Calculated properties

splitting of surface-bound HI into hydrogen and iodine adatoms on the (0001) face of ruthenium already carrying 9.8 CO per square nanometer, 1.02 nm² surface supercell; harmonic transition-state theory on r2SCAN+rVV10//rev-vdW-DF2 (remark: the same calculation in rev-vdW-DF2 missed its lab check on clean surfaces' barriers; any barrier to entering the layer is left out; the saddle is mainly another motion than the bond's breaking); log10 of the reaction probability per collision from the gas (300 °C, if the layer doesn't block it): 0.0
reaction Ir(cod)(Cp)* → Ir(Cp)* + cod* on Ir(111) precovered with 5.6 NH per nm², 1.61 nm² cell, cod: 1,5-cyclooctadiene; harmonic transition-state theory on RPBE//rev-vdW-DF2 (remark: the layer has a lower arrangement that the search missed; the search may have missed a lower arrangement of the layer; DFT didn't follow the whole path; may be too fast, as any rise to the separated fragments isn't counted); log10 of the reaction probability per collision from the gas (300 °C, if the layer doesn't block it): -24.8
surface reaction SiCl4* → SiCl3* + Cl* over CoSi(100) (Co/Si termination) at an iPr-dad coverage of 0.6 per nm², 1.56 nm² cell, iPr-dad: 1,4-diisopropyl-1,4-diazabutadiene; harmonic transition-state theory on rev-vdW-DF2 (remark: this method missed its lab check on clean surfaces' barriers; any barrier to entering the layer is left out; DFT didn't follow the whole path; may be too fast, as any rise to the separated fragments isn't counted); log10 of the reaction probability per collision from the gas (300 °C, if the layer doesn't block it): -0.4
MoOCl4* → MoOCl3* + Cl* on Si-terminated tetragonal MoSi2(112) with 6.5 Cl/nm² preadsorbed, 1.24 nm² surface supercell; harmonic transition-state theory on RPBE//rev-vdW-DF2 (remark: the saddle has no imaginary mode on a rigid slab; the surface itself rearranges; the layer rearranges into a higher form than its reference, and a lower one may exist; may include a further rebuilding of the surface; any barrier to entering the layer is left out; may be too fast, as any rise to the separated fragments isn't counted); log10 of the reaction probability per collision from the gas (300 °C, if the layer doesn't block it): -29.4
the reaction H2* → 2 H* on Al-terminated Al3Ti(110) precovered with 11.4 Cl per nm², 1.4 nm² cell; harmonic transition-state theory on r2SCAN+rVV10//rev-vdW-DF2 (remark: the same calculation in rev-vdW-DF2 missed its lab check on clean surfaces' barriers; the layer has a lower arrangement that the search missed; the barrier may be far too high, as the path may not begin at the reactant's lowest pose; the surface itself rearranges; may include a further rebuilding of the surface; a lower path may have been missed; DFT didn't follow the whole path); log10 of the reaction probability per collision from the gas (300 °C, if the layer doesn't block it): -6.8
transfer of one iodine atom from ScI3* to the surface, leaving ScI2*, on Al/Sc-terminated Al3Sc(111) with Sc preadsorbed at an areal density of 10.3 nm⁻², 1.16 nm² surface supercell; harmonic transition-state theory on rev-vdW-DF2 (remark: this method missed its lab check on clean surfaces' barriers; the saddle has no imaginary mode on a rigid slab; may be too fast, as any rise to the separated fragments isn't counted); log10 of the reaction probability per collision from the gas (300 °C): 0.0
reaction Al(EtCp)(CH3)2* → Al(EtCp)(CH3)* + CH3* on Al-terminated NiAl(100); harmonic transition-state theory on r2SCAN+rVV10//rev-vdW-DF2 (remark: the same calculation in rev-vdW-DF2 missed its lab check on barriers); log10 of the reaction probability per collision from the gas (300 °C): 0.0
surface reaction CH3CH(CH3)OH_ads → CH3C(CH3)OH_ads + H_ads on Mo(110) with 1.8 × 10¹⁴ cm⁻² of preadsorbed CH2CHCHCH2, 1.12 nm² surface supercell; harmonic transition-state theory on optB88-vdW//rev-vdW-DF2 (remark: the same calculation in rev-vdW-DF2 missed its lab check on clean surfaces' barriers; the layer has a lower arrangement that the search missed; any barrier to entering the layer is left out; may be too fast, as any rise to the separated fragments isn't counted); log10 of the reaction probability per collision from the gas (300 °C, if the layer doesn't block it): -4.1